formula; space group; case; method; remark; result
SrAs2O6; P-31m, no. 162; -; PBEsol; -; "min. optical phonon freq. at Γ (imag. as negative) 127.4 1/cm; direction-averaged lattice contribution to the thermal conductivity at 300 K 12.13 W/mK; 300 K lattice thermal conductivity (LTC) transverse to the c axis 15.04 W/mK; c-axis phonon thermal conductivity κph at T = 300 K 6.298 W/mK; average lattice thermal conductivity of the isotopically pure crystal at 300 K 12.18 W/mK"
BN; P-6m2; -; LDA; -; min. optical phonon freq. at Γ (imag. as negative) 55.50 1/cm
LaCuOTe; P4/nmm, no. 129; -; PBEsol; -; min. optical phonon freq. at Γ (imag. as negative) 25.16 1/cm
ordered SnS1.5Te0.5; P-3m1, no. 164; +1% biaxial strain in the (0001) plane, other dimensions held; rVV10; -; min. optical phonon freq. at Γ (imag. as negative) 54.05 1/cm
TiRuRhGe; F-43m, no. 216; -; MACE-MPA-0 (machine-learned potential); -; min. optical phonon freq. at Γ (imag. as negative) 177.3 1/cm
In2AlP2As; I-4m2, no. 119; at 3 GPa; PBEsol; -; "min. optical phonon freq. at Γ (imag. as negative) 47.13 1/cm; direction-averaged lattice contribution to the thermal conductivity at 300 K 16.29 W/mK; 300 K lattice thermal conductivity (LTC) transverse to the c axis 18.80 W/mK; average lattice thermal conductivity of the isotopically pure crystal at 300 K 16.31 W/mK"
ordered Ni3Sb0.5As0.5; Cmmm, no. 65; -; PBEsol; -; min. optical phonon freq. at Γ (imag. as negative) -64.68 1/cm
Sr2AuZn; R3m, no. 160; -; LDA; -; min. optical phonon freq. at Γ (imag. as negative) 77.13 1/cm
NbAgNi4; F-43m; -; r2SCAN; -; min. optical phonon freq. at Γ (imag. as negative) 108.8 1/cm
InAlO3; Pm-3m, no. 221; -; PBEsol; -; min. optical phonon freq. at Γ (imag. as negative) -313.1 1/cm
In2AgZn; Pm, no. 6; -; PET-OMAD-S (machine-learned potential); -; min. optical phonon freq. at Γ (imag. as negative) 60.06 1/cm
ordered In0.8Ga0.2P0.8As0.2; I-4m2, no. 119; -; PET-OMat-S (machine-learned potential); -; min. optical phonon freq. at Γ (imag. as negative) 48.23 1/cm
AgAu5Cd2; I4/mmm, no. 139; on the lattice of AgAu5In2; PET-MAD-S 1.6 (machine-learned potential); -; min. optical phonon freq. at Γ (imag. as negative) 43.69 1/cm
K2NiBr5; I4mm, no. 107; -; SevenNet-l3i5 (machine-learned potential); -; min. optical phonon freq. at Γ (imag. as negative) 26.43 1/cm
AlB3As4; R3m, no. 160; at 8 GPa; MACE-MPA-0 (machine-learned potential); -; min. optical phonon freq. at Γ (imag. as negative) 59.98 1/cm
NbMnIrNi; Pmmm, no. 47; -; MACE-MPA-0 (machine-learned potential); -; min. optical phonon freq. at Γ (imag. as negative) 129.1 1/cm
B2 PdAl; Pm-3m, no. 221; +2.4% biaxial strain in the (001) plane; LDA; doubtful: the k-mesh, or the interpolation on it, may be too coarse; min. optical phonon freq. at Γ (imag. as negative) 227.9 1/cm
alpha-SrSiO3; C2/c; +0.8% biaxial strain in the (100) plane; HSE06; -; min. optical phonon freq. at Γ (imag. as negative) 84.00 1/cm
NaLi2MoF6; R-3, no. 148; -1.5% uniaxial strain along [0001]; HSE06; -; min. optical phonon freq. at Γ (imag. as negative) 109.0 1/cm
TiCu2Ag; P4mm, no. 99; -; PBEsol; -; min. optical phonon freq. at Γ (imag. as negative) 108.9 1/cm
Lu4S3O4; Amm2; on the lattice of Y4S3O4; r2SCAN; -; "min. optical phonon freq. at Γ (imag. as negative) 42.41 1/cm; average electronic part of the relative permittivity 5.701; mean long-wavelength refractive index 2.388"
Ti6GaSi; P-6m2; -; PBEsol; -; min. optical phonon freq. at Γ (imag. as negative) 119.4 1/cm
YScO3; P21/m; -; r2SCAN; -; min. optical phonon freq. at Γ (imag. as negative) 136.4 1/cm
In4Al2As3Sb3; P3m1; on the lattice of In4Ga2As3Sb3; r2SCAN; -; min. optical phonon freq. at Γ (imag. as negative) 26.39 1/cm
CaOsPtSi2; I-4m2, no. 119; -; HSE06; -; min. optical phonon freq. at Γ (imag. as negative) 126.5 1/cm
Zn6S2TeSe3; P1, no. 1; +0.75% uniaxial strain along [001]; r2SCAN; -; "min. optical phonon freq. at Γ (imag. as negative) 56.93 1/cm; average electronic part of the relative permittivity 6.375; mean long-wavelength refractive index 2.525"
CaNi2SiAs; I4mm, no. 107; -; PET-OMat-S (machine-learned potential); -; min. optical phonon freq. at Γ (imag. as negative) 108.9 1/cm
magnetite (Fe3O4); Fd-3m; -1.5% uniaxial strain along [001]; PBEsol; doubtful; min. optical phonon freq. at Γ (imag. as negative) 171.9 1/cm
BaAuIn3; I4mm; +2% biaxial strain in the (110) plane, other dimensions held; PET-MAD-S 1.6 (machine-learned potential); -; min. optical phonon freq. at Γ (imag. as negative) 45.00 1/cm
GaAlB3N5; R3m, no. 160; -0.75% biaxial strain in the (0001) plane; PBEsol; -; "min. optical phonon freq. at Γ (imag. as negative) 123.2 1/cm; average electronic part of the relative permittivity 5.084; mean long-wavelength refractive index 2.255; optical anisotropy Δn (ne − no) 0.035"
B19 MoIr; Pmma; -2% biaxial strain in the (001) plane; vdW-DF2; -; min. optical phonon freq. at Γ (imag. as negative) 99.87 1/cm
Sc2AlHg; Fm-3m; -; HSE06; -; min. optical phonon freq. at Γ (imag. as negative) 114.3 1/cm